Simulation summary

## beryllium selenide (110) [F-43m]/cuprous oxide (110) [Pn-3m] interface
r2SCAN+rVV10 with HSE06 band edges results
valence-band offset (BeSe minus Cu2O): -0.940 eV
conduction-band offset (BeSe minus Cu2O): 0.444 eV

## magnesium aluminate (110) [Fd-3m]/cadmium telluride (110) [F-43m] interface
r2SCAN+rVV10 with HSE06 band edges results
valence-band offset (MgAl2O4 minus CdTe): -2.69 eV
conduction-band offset (MgAl2O4 minus CdTe): 3.29 eV

## AgScO2 (01-12) [R-3m]/cesium hydride (100) [Fm-3m] interface
r2SCAN+rVV10 with HSE06 band edges results
valence-band offset (AgScO2 minus CsH): -0.422 eV
conduction-band offset (AgScO2 minus CsH): -0.122 eV

## NaHoS2 (0001) [R-3m]/dicesium trisulfide (110) [Cmc21] interface
r2SCAN+rVV10 with HSE06 band edges results
remark: 4f levels left out
valence-band offset (NaHoS2 minus Cs2S3): -0.719 eV
conduction-band offset (NaHoS2 minus Cs2S3): -0.0251 eV

## F-43m CdS(110) on Pm-3m Ca3SnO(110)
r2SCAN+rVV10 with HSE06 band edges results
valence-band offset (CdS minus Ca3SnO): -2.53 eV
conduction-band offset (CdS minus Ca3SnO): -0.661 eV

## strontium hafnate (010) [Pnma]/Sr2In2O5 (100) [Ima2] interface
r2SCAN+rVV10 with HSE06 band edges results
valence-band offset (SrHfO3 minus Sr2In2O5): -0.655 eV
conduction-band offset (SrHfO3 minus Sr2In2O5): 2.79 eV

## RbLaO2 (10-14) [R-3m]/calcium fluoride (110) [Fm-3m] interface, fit 3
r2SCAN+rVV10 with HSE06 band edges results
valence-band offset (RbLaO2 minus CaF2): 3.43 eV
conduction-band offset (RbLaO2 minus CaF2): -1.31 eV

## I-42d ZnCN2(110) on Pm-3m PbTiO3(110)
r2SCAN+rVV10 with HSE06 band edges results
valence-band offset (ZnCN2 minus PbTiO3): 0.442 eV
conduction-band offset (ZnCN2 minus PbTiO3): 2.65 eV

## cadmium selenide (11-20) [P63mc]/calcium tungstate (001) [I41/a] interface
r2SCAN+rVV10 with HSE06 band edges results
valence-band offset (CdSe minus CaWO4): 2.84 eV
conduction-band offset (CdSe minus CaWO4): -1.28 eV

## AgYTe2 (101) [P-421m]/boron arsenate (100) [I-4] interface, fit 2
r2SCAN+rVV10 with HSE06 band edges results
valence-band offset (AgYTe2 minus BAsO4): 4.92 eV
conduction-band offset (AgYTe2 minus BAsO4): -0.386 eV

## bismuth oxytelluride (101) [I4/mmm]/lanthanum oxide (01-11) [P-3m1] interface
r2SCAN+rVV10 with HSE06 band edges results
valence-band offset (Bi2O2Te minus La2O3): 2.32 eV
conduction-band offset (Bi2O2Te minus La2O3): -2.75 eV

## P63/mmc WSe2(0001) on Fd-3m MgAl2O4(111)
r2SCAN+rVV10 with HSE06 band edges results
valence-band offset (WSe2 minus MgAl2O4): 0.497 eV
conduction-band offset (WSe2 minus MgAl2O4): -5.36 eV

## Ba3As2O8 (01-12) [R-3m]/zinc selenide (110) [F-43m] interface
r2SCAN+rVV10 with HSE06 band edges results
valence-band offset (Ba3As2O8 minus ZnSe): -2.85 eV
conduction-band offset (Ba3As2O8 minus ZnSe): 1.08 eV

## P63mc BeO(10-10) on C2/c ZnSiO3(100)
r2SCAN+rVV10 with HSE06 band edges results
valence-band offset (BeO minus ZnSiO3): -0.793 eV
conduction-band offset (BeO minus ZnSiO3): 3.25 eV

## potassium chloride (110) [Fm-3m]/lanthanum zirconate (110) [Fd-3m] interface
r2SCAN+rVV10 with HSE06 band edges results
valence-band offset (KCl minus La2Zr2O7): -0.717 eV
conduction-band offset (KCl minus La2Zr2O7): 0.330 eV

## Cmcm Ta3N5(110) on P63mc GaN(11-20)
r2SCAN+rVV10 with HSE06 band edges results
valence-band offset (Ta3N5 minus GaN): -0.138 eV
conduction-band offset (Ta3N5 minus GaN): -1.10 eV